DFT results

## orthorhombic MnIO<sub>4</sub> (Pnma)
PBE+U results
magnetic moment per atom: 0.7 μB/atom

## orthorhombic RuPd<sub>2</sub>Co<sub>3</sub>Si<sub>3</sub> (Amm2)
optB88-vdW results
magnetic moment per atom: 0.2 μB/atom

## B20 MnSi (P213), -1.5% biaxial strain in the (001) plane
vdW-DF-cx results
magnetic moment per atom: 0.5 μB/atom
experiment: unstrained MnSi (B20, P213): saturation moment per atom 0.2 μB (spontaneous moment per Mn; helimagnetic in zero field)

## cubic potassium chromium trifluoride
DFT (PBE) results
magnetic moment per atom: 0.8 μB/atom

## orthorhombic Sr<sub>2</sub>Mn<sub>2</sub>O<sub>5</sub> (Pbam), under biaxial strain of +1.5% in the (010) plane, other dimensions fixed
DFT (r2SCAN) results
remark: not the ground state
magnetic moment per atom: 0.9 μB/atom

## H2NiSO5 (C2/c), +1% uniaxial strain along [001]
DFT-LDA results
magnetic moment per atom: 0.2 μB/atom

## orthorhombic Hf<sub>2</sub>MoVO<sub>8</sub> (Cmm2)
DFT (PBE) results
magnetic moment per atom: 0.2 μB/atom

## rhombohedral iron(II) sulfide (R-3m), in the unit cell of MnS
DFT (PBEsol) results
magnetic moment per atom: 0.0 μB/atom